Computed values

monoclinic Cr2 O8 Sn1 (C2/m, #12) | r²SCAN+U | net spin moment: 0.00 Bohr magnetons per atom
orthorhombic titanium oxybromide (TiOBr) (Pmmn, #59) | r²SCAN+U+rVV10 | net spin moment: 0.00 Bohr magnetons per atom
triclinic CH3NH3Br2 (P-1, #2) | r²SCAN+D4 | net spin moment: 0.00 Bohr magnetons per atom
monoclinic Au1 Br4 Rb2 (P2/m, #10) | r²SCAN+rVV10 | net spin moment: 0.00 Bohr magnetons per atom